DFT results

| crystal | symmetry | system | theory | remark | surface formation energy [J m-2] |
|---|---|---|---|---|---|
| Mn2CoAl2B2 | Cmmm | (100) surface, 5.7 Å film | PET-OMat-S (machine-learned potential) | - | 2.91 |
| (11-20)-oriented trigonal Ga2Pd2ScY surface | #164 | slab thickness = 4.4 Å | PET-OMAD-S (machine-learned potential) | - | 1.49 |
| (001)-oriented monoclinic GaCuMg4 surface | #15 | slab thickness = 4.8 Å | r2SCAN+SOC | doubtful: it includes the strain energy of another functional's geometry | 0.91 |
| Ti4WGe3 | I4/mcm | (101) surface, 4.5 Å film | HSE12s | doubtful: it includes the strain energy of another functional's geometry | 2.04 |
| Cu2GeTe3 | Imm2 | (010) surface, 18.8 Å film | r2SCAN+SOC | doubtful: it includes the strain energy of another functional's geometry | 0.33 |
| orthorhombic BaS3 (barium trisulfide) | #41 | (100) surface, slab thickness = 10.3 Å | GGA-PBEsol | - | 0.29 |
| HfGeSi2O8 | Cmm2 | (010) surface, 9.5 Å film | r²SCAN | - | 1.25 |
| (010)-oriented orthorhombic TiHfSi surface | #62 | slab thickness = 9.1 Å | r2SCAN+SOC | doubtful: it includes the strain energy of another functional's geometry | 2.29 |